Q: What does PBEsol give for AlRuLa2O6 in #148?
A: The formation enthalpy is -2.78 eV atom⁻¹.

Task: estimate the SevenNet-l3i5 (machine-learned potential) result for SnGeHfSiO8 in #44.
Answer: formation enthalpy -2.24 eV atom⁻¹

Task: estimate the PET-OMat-S (machine-learned potential) result for SnSi5C3Ge3 in #6.
Answer: formation enthalpy 0.32 eV atom⁻¹

Task: estimate the PBEsol result for Sc2YN3 in #63 (remark: doubtful: it includes the strain energy of another functional's geometry).
Answer: formation enthalpy -1.96 eV atom⁻¹

Task: estimate the PET-OMAD-S (machine-learned potential) result for 312 MAX phase Ti3C2Ge.
Answer: formation enthalpy -0.95 eV atom⁻¹

Task: estimate the WC result for HfTiVN3 in P3m1 (remark: doubtful).
Answer: formation enthalpy -1.87 eV atom⁻¹

Q: What does PBE+D3(BJ) give for Hg5ZnTe6 in #157 (remark: doubtful: it includes the strain energy of another functional's geometry)?
A: The formation enthalpy is -0.10 eV atom⁻¹.

Q: What does PBE give for Li4Cl3Br in #65?
A: The formation enthalpy is -1.79 eV atom⁻¹.

Task: estimate the revTPSS result for Pt3PdSi4 in #107 (remark: doubtful: it includes the strain energy of another functional's geometry).
Answer: formation enthalpy -0.64 eV atom⁻¹

Task: estimate the SevenNet-l3i5 (machine-learned potential) result for TiPbSr2O6 in #38.
Answer: formation enthalpy -2.37 eV atom⁻¹

Task: estimate the MACE-MPA-0 (machine-learned potential) result for Ni5Sc in #191.
Answer: formation enthalpy -0.28 eV atom⁻¹

Task: estimate the LDA result for NbMo2WS8 in P-6m2.
Answer: formation enthalpy -1.28 eV atom⁻¹

Q: What does PET-OMAD-S (machine-learned potential) give for KGaCuAs2 in P-4m2?
A: The formation enthalpy is -0.21 eV atom⁻¹.

Task: estimate the BLYP result for WC-type molybdenum phosphide.
Answer: formation enthalpy -0.51 eV atom⁻¹

Q: What does SevenNet-l3i5 (machine-learned potential) give for Mn2V in #194?
A: The formation enthalpy is -0.19 eV atom⁻¹.

Task: estimate the r²SCAN result for MoWNb2Se8 in #44 (remark: doubtful: it includes the strain energy of another functional's geometry).
Answer: formation enthalpy -0.82 eV atom⁻¹

Q: What does PBE give for Ti2ScKO6 in #123?
A: The formation enthalpy is -2.76 eV atom⁻¹.

Q: What does PBE give for PdSi in P63/mmc?
A: The formation enthalpy is -0.38 eV atom⁻¹.
In experiments on PdSi (Pnma), the formation enthalpy is -57.7 kJ/mol (298 K).

Task: estimate the PBE+D3(BJ) result for sodium hydrosulfide in #160.
Answer: formation enthalpy -0.79 eV atom⁻¹
Experimentally, NaSH (R-3m) has a formation enthalpy of -56.3 kcal/mol, or -0.814 eV/atom.

Q: What does PBEsol give for Al3Sc2YN6 in #156?
A: The formation enthalpy is -1.56 eV atom⁻¹.

Task: estimate the LDA result for AlGa2P3 in #9 (remark: doubtful: it includes the strain energy of another functional's geometry).
Answer: formation enthalpy -0.49 eV atom⁻¹

Q: What does PBEsol give for GaAl5N6 in #156?
A: The formation enthalpy is -1.37 eV atom⁻¹.

Task: estimate the PBEsol result for MgCo6Ge6 in P6/mmm.
Answer: formation enthalpy -0.32 eV atom⁻¹

Q: What does SevenNet-0+D3(BJ) (machine-learned potential) give for BiSb3SeTe5 in #8?
A: The formation enthalpy is -0.19 eV atom⁻¹.